PBEsol+DMFT predicts that TiCo₂P₂ (space group I4/mmm) has a calculated band gap of 0.00 eV.
MACE-MPA-0+D3(BJ) (machine-learned potential) gives Sr_In (site 2 of 2) in ε-indium(II) selenide (1 out of 16) a substitutional energy of -0.41 eV.
GGA-PBEsol predicts that V_Ir× in W₃Mo₃RuIr (space group R3) (supercell of 32 atoms) has a density of electronic states g(E) within roughly 0.4 eV on either side of the Fermi level of 0.977 states/eV per atom.
r²SCAN gives V_Na× (site 3 of 4) in sodium orthotitanate (space group P1̄) (supercell of 36 atoms) a total magnetic moment per cell of 1 μ_B and a largest local magnetic moment (spin contribution) of 0.182 μ_B.
PBEsol+SOC predicts that FeBi₂F₈ (space group C2/m) has a largest local magnetic moment (spin contribution) of 3.636 μ_B and a highest atom-resolved orbital moment m_L in absolute value of 0.140 μ_B.
r²SCAN+D3(BJ)-ATM predicts that Y4AgZn (space group P4/mmm) has a density of electronic states g(E) within roughly 0.2 eV on either side of the Fermi level of 1.309 states/eV per atom.
HSE predicts that Cu_Zn (site 2 of 3) in Mg₂Zn₅O₇ (space group Immm) (20% Cu doping) has a calculated largest energy gap near the Fermi level of 0.960 eV and a calculated E_LUMO − E_HOMO of 0.000 eV.
LDA predicts that a V₃Al(010) slab (space group Cmmm) (t_film = 8.5 Å) has a density of electronic states g(E) within roughly 0.2 eV on either side of the Fermi level of 0.985 states/eV per atom.
r²SCAN gives CuInHfO4 (space group Pmc21) an a-axis lattice constant of 3.231 Å, a cell parameter along the b axis of 10.01 Å and a unit cell dimension c of 5.475 Å.
TASK gives a disodium peroxide(110) slab (space group Cmce) (t_film = 8.6 Å) an ionization potential of 2.98 eV.
GGA-PBEsol predicts that the (100) surface of Rh2CoSn (space group I4/mmm) (8.0 Å film) has a mean nearest-neighbour (NN) spacing of 2.619 Å, a slab thickness between the outermost nuclei of 6.274 Å and a closest atom–atom distance of 2.580 Å.
MS0 gives Sᵢ× in Sc₆ZrS₈ (space group Fm3̄m) (supercell of 30 atoms) a density of electronic states g(E) within roughly 0.4 eV on either side of the Fermi level of 0.414 states/eV per atom.